an orthorhombic LuPd$_2$Si(1 0 0) slab (space group Pnma, orthorhombic) (3.6 Å slab) was studied in EV93, where its calculated bandgap equals 0.00 eV.

Within r²SCAN+SOC, vanadium on the Mo site (site 2 of 2) in hexagonal K$_2$Mo$_3$As$_3$ (space group P$\bar{6}$m2, hexagonal) (1 out of 12) (remark: doubtful: it includes the strain energy of another functional's geometry) is found to have an energy of substitution of -0.23 eV.

Within r²SCAN, the point defect Sb$_\text{In}$ in TlSe-type In$_{0.5}$Ga$_{0.5}$Te (1 out of 8) (remark: doubtful: the cell's symmetry or starting geometry may have kept it from a lower structure) is found to have a doped-site bond distance d$_{avg}$, averaged over the 10 nearest neighbours of 3.488 angstrom.

Within HSE, tetragonal Sc$_4$RuAg (space group P4/mmm, tetragonal) is found to have a density of electronic states g(E) within roughly 0.4 eV on either side of the Fermi level of 0.596 states/eV per atom.

Within WC, ZrTaCo3Ni (space group R3m) is found to have a calculated bandgap of 0.00 eV.

Within HSE, a hexagonal HgP$_2$(11$\bar{2}$0) slab (space group P6$_3$/mmc, hexagonal) (9.9 Å slab) (remark: doubtful: this k-mesh is coarse for a metal) is found to have a work function Φ of 5.25 eV.

The point defect Ni$_\text{Pt}$ in trigonal Ir$_2$Pt (space group P$\bar{3}$m1, trigonal) (1 out of 9) was studied in HSE, where its energy of substitution equals -0.04 eV.

a rhombohedral Ti$_5$Si(10$\bar{1}$0) slab (space group R32, rhombohedral) (5.7 Å slab) was studied in LDA, where its density of electronic states g(E) within roughly 0.2 eV on either side of the Fermi level equals 1.473 states/eV per atom.